First-principles data

formula  system  theory  remark  result
the gas-phase reaction Pt(CH2CHCH2)2 → PtH(CH2CHCH2) + CH2CCH2  -  rev-vdW-DF2//PBE0-D3(BJ)  the same calculation in ωB97M-V missed its lab check on main-group barriers; the saddle lies below the separated products; a bond opens before this saddle, over an unknown barrier  one-step enthalpy of activation, 298 K 121.0 kJ mol⁻¹
gas-phase reaction Si(CH3)3(OC(CF3)(CHC(CF3)(O))) → Si(CH2)(CH3)(OC(CF3)(CHC(CF3)(O))) + CH4  -  rev-vdW-DF2//PBE0-D3(BJ)  the same calculation in ωB97M-V missed its lab check on main-group barriers  one-step enthalpy of activation, 298 K 304.9 kJ mol⁻¹
gas-phase oxidative addition Rh(C2H4)Cp + CH3OH → RhH(C2H4)(CH3O)Cp  -  PW6B95-D3(BJ)//ωB97X-D3(BJ)  the same calculation in ωB97M-V missed its lab check on activation energies  activation enthalpy at 298 K relative to the separated reactants on the singlet surface 26.3 kJ mol⁻¹
gas-phase reaction Ga(iPr)3 + HF → Ga(iPr)2F + C3H8  -  ωB97M(2)//PBE0-D3(BJ)  not checked against measurements; the barrier from the reactants' complex may be much higher  enthalpy of activation at 298 K (one step, relative to separated reactants) 12.5 kJ mol⁻¹
the gas-phase abstraction ZrCl4 + CH3 → ZrCl3 + CH3Cl  -  PBE0-D3(BJ)//ωB97X-D3(BJ)  the same calculation in ωB97M-V missed its lab check on activation energies; the saddle lies below the separated products  enthalpy of the doublet transition state relative to the separated reactants at 298 K 77.6 kJ mol⁻¹
gas-phase reaction AlMeCl2 + H2O → AlMeCl(OH) + HCl  -  PBE0-D3(BJ)//ωB97M-V  not checked against measurements; the saddle lies below the separated products; the reactants first form a complex; the barrier from the reactants' complex may be much higher  enthalpy of activation at 298 K (one step, relative to separated reactants) -14.6 kJ mol⁻¹
gas-phase ligand exchange between HfCl₄ and SiH(CH₃)₃ to form HfHCl₃ and SiCl(CH₃)₃  -  PW6B95-D3(BJ)//ωB97X-D3(BJ)  not checked against measurements  activation enthalpy at 298 K relative to the separated reactants on the singlet surface 86.3 kJ mol⁻¹
gas-phase ligand exchange between TiBr₄ and SiH₂I₂ to form TiBr₃I and SiH₂BrI  -  PW6B95-D3(BJ)//ωB97X-D3(BJ)  not checked against measurements  activation enthalpy at 298 K relative to the separated reactants on the singlet surface 85.2 kJ mol⁻¹
gas-phase reaction Si(NMe2)3(O2CH) → SiH(NMe2)3 + CO2  -  ωB97M-V//PBE0-D3(BJ)  not checked against measurements  Δ‡H at 298 K (one step) 227.1 kJ mol⁻¹; ΔG^‡ for one step at 298 K, 1 bar 231 kJ mol⁻¹; ΔG^‡ for one step at 500 K, 1 bar 233 kJ mol⁻¹; ΔG^‡ for one step at 700 K, 1 bar 235 kJ mol⁻¹
gas-phase reaction Al(CH3CH(CH2)CH3)2(MeCp) → AlH(CH3CH(CH2)CH3)(MeCp) + CH3C(CH2)CH3  -  CCSD(T)//PBE0-D3(BJ)  the same calculation in ωB97M-V missed its lab check on main-group barriers  one-step enthalpy of activation, 298 K 139.7 kJ mol⁻¹
the gas-phase oxidative addition NbCp(CO)3 + NH3 → NbH(NH2)Cp(CO)3  -  PW6B95-D3(BJ)//ωB97X-D3(BJ)  the same calculation in ωB97M-V missed its lab check on activation energies  activation enthalpy at 298 K relative to the separated reactants on the singlet surface 29.8 kJ mol⁻¹
gas-phase reaction InH2(iPr) → InH3 + propene  -  PBE0-D3(BJ)  not checked against measurements  Δ‡H at 298 K (one step) 139.0 kJ mol⁻¹; molar entropy of activation for one step at 298 K and 1 bar -13 J/(mol K)
gas-phase reaction WF6 + cyclo[NHSiH2NHSiH2] → W(cyclo[NSiH2NHSiH2])F5 + HF  second reactant: a molecular model of a silazane ring of two Si; surface modeled: silicon nitride  PW6B95-D3(BJ)//ωB97X-D3(BJ)  not checked against measurements; a structure keeps a stray imaginary mode  activation enthalpy at 298 K relative to the separated reactants on the singlet surface 79.5 kJ mol⁻¹
gas-phase reaction TiCl₄ + CH₃OH → Ti(CH₃O)Cl₃ + HCl  -  PBE0-D3(BJ)//ωB97X-D3(BJ)  the same calculation in ωB97M-V missed its lab check on activation energies  activation enthalpy at 298 K relative to the separated reactants on the singlet surface 13.8 kJ mol⁻¹
the gas-phase reaction WF6 + Si(NH2)4 → W(NHSi(NH2)3)F5 + HF  second reactant: a molecular model of an amino group; surface modeled: silicon nitride  PW6B95-D3(BJ)//ωB97X-D3(BJ)  not checked against measurements; another of the model's groups binds in the highest saddle, which may lie too low  activation enthalpy at 298 K relative to the separated reactants on the singlet surface 51.8 kJ mol⁻¹
gas-phase ligand exchange between MoF₆ and SiH₂Cl₂ to form MoClF₅ and SiH₂ClF  -  r²SCAN-D4//ωB97X-D3(BJ)  not checked against measurements  activation enthalpy at 298 K relative to the separated reactants on the singlet surface 97.7 kJ mol⁻¹
gas-phase reaction SiH₂I₂ + HCOOH → SiH₂IOCHO + HI  -  ωB97M-V//ωB97X-D3(BJ)  this method missed its lab check on activation energies  activation enthalpy at 298 K relative to the separated reactants on the singlet surface 61.4 kJ mol⁻¹
the gas-phase ligand exchange Al(CH3CH(CH3)O)(CH3)2 + SiH3N(CH3)2 → Al(CH3CH(CH3)O)(N(CH3)2)(CH3) + SiH3CH3  -  PW6B95-D3(BJ)//ωB97X-D3(BJ)  not checked against measurements  activation enthalpy at 298 K relative to the separated reactants on the singlet surface 5.5 kJ mol⁻¹
gas-phase reaction PH2Et → PH3 + C2H4  -  ωB97M-V//PBE0-D3(BJ)  not checked against measurements  Δ‡H at 298 K (one step) 301.8 kJ mol⁻¹; ΔG^‡ for one step at 298 K, 1 bar 301 kJ mol⁻¹; ΔG^‡ for one step at 500 K, 1 bar 300 kJ mol⁻¹; ΔG^‡ for one step at 700 K, 1 bar 299 kJ mol⁻¹
gas-phase reaction MoO2Cl2 + H2O → MoO2Cl(OH) + HCl  -  CCSD(T)//PBE0-D3(BJ)  not checked against measurements; the barrier from the reactants' complex may be much higher  enthalpy of activation at 298 K (one step, relative to separated reactants) 50.1 kJ mol⁻¹
the gas-phase reaction Ni(dmap)2 + H2 → NiH(dmap) + Hdmap  dmap: 1-dimethylamino-2-propoxo  ωB97M(2)//PBE0-D3(BJ)  not checked against measurements; the saddle lies below the separated products; a ground state's spin is unsure; the products need a change of spin; oxidative addition wasn't searched  enthalpy of activation at 298 K (one step, relative to separated reactants) 161.9 kJ mol⁻¹
gas-phase reaction Cu(acac)2 → Cu(acac)(CH3) + CH3C(O)CHCO  acac: acetylacetonate  ωB97M-V//PBE0-D3(BJ)  this method missed its lab check on main-group barriers; the saddle lies below the separated products; a bond opens before this saddle, over an unknown barrier  one-step enthalpy of activation, 298 K 231.9 kJ mol⁻¹
gas-phase reaction CoCp(cod) + NH3 → Co(NH2)(cod) + CpH  cod: 1,5-cyclooctadiene  ωB97M(2)//PBE0-D3(BJ)  not checked against measurements; the saddle lies below the separated products; far from the other functionals; the products need a change of spin; the barrier from the reactants' complex may be much higher  enthalpy of activation at 298 K (one step, relative to separated reactants) 267.2 kJ mol⁻¹
the gas-phase reaction Hf(MeCp)2Me(OMe) + HF → Hf(MeCp)2MeF + MeOH  -  CCSD(T)//PBE0-D3(BJ)  not checked against measurements; the reactants first form a complex; the barrier from the reactants' complex may be much higher  enthalpy of activation at 298 K (one step, relative to separated reactants) -17.7 kJ mol⁻¹
the gas-phase reaction Ru(C2H5)Cp(CO)2 + Si(OH)(NH2)3 → Ru(OSi(NH2)3)Cp(CO)2 + C2H6  second reactant: a molecular model of a silanol on nitride; surface modeled: silicon nitride  PW6B95-D3(BJ)//ωB97X-D3(BJ)  not checked against measurements  activation enthalpy at 298 K relative to the separated reactants on the singlet surface 196.5 kJ mol⁻¹
gas-phase reaction Mo(NEtMe)6 → Mo(NHMe)(NEtMe)5 + C2H4  -  PBE0-D3(BJ)  not checked against measurements  Δ‡H at 298 K (one step) 251.9 kJ mol⁻¹; molar entropy of activation for one step at 298 K and 1 bar 3 J/(mol K)
the gas-phase silylation GeCl4 + SiH4 → GeCl3SiH3 + HCl  -  CCSD(T)//ωB97X-D3(BJ)  not checked against measurements; its basis overbinds saddles with such heavy atoms, so the barrier is probably too low  activation enthalpy at 298 K relative to the separated reactants on the singlet surface 248.1 kJ mol⁻¹
gas-phase reaction Ta(OEt)5 + NH3 → Ta(NH2)(OEt)4 + EtOH  -  ωB97M(2)//PBE0-D3(BJ)  not checked against measurements; the saddle lies below the separated products; the barrier from the reactants' complex may be much higher  enthalpy of activation at 298 K (one step, relative to separated reactants) 12.9 kJ mol⁻¹
gas-phase protolysis TiCpCl3 + CH3OH → Ti(CH3O)CpCl2 + HCl  -  r²SCAN-D4//ωB97X-D3(BJ)  the same calculation in ωB97M-V missed its lab check on activation energies  activation enthalpy at 298 K relative to the separated reactants on the singlet surface 20.9 kJ mol⁻¹
reaction Mo(N(CH₃)₂)4(g) + SiH₄(g) → Mo(N(CH₃)₂)3(SiH₃)(g) + HN(CH₃)₂(g)  -  ωB97M-V//ωB97X-D3(BJ)  not checked against measurements  298 K activation enthalpy for the triplet channel measured from the separated-reactant asymptote 149.1 kJ mol⁻¹
gas-phase oxidative addition of NH₃ to Ni(PF₃)₃ to form NiH(NH₂)(PF₃)₃  -  r²SCAN-D4//ωB97X-D3(BJ)  the same calculation in ωB97M-V missed its lab check on activation energies  298 K activation enthalpy for the triplet channel measured from the separated-reactant asymptote 240.1 kJ mol⁻¹
gas-phase reaction IrHCl2 → IrCl + HCl  -  ωB97M(2)//PBE0-D3(BJ)  not checked against measurements; the saddle lies below the separated products  Δ‡H at 298 K (one step) 139.8 kJ mol⁻¹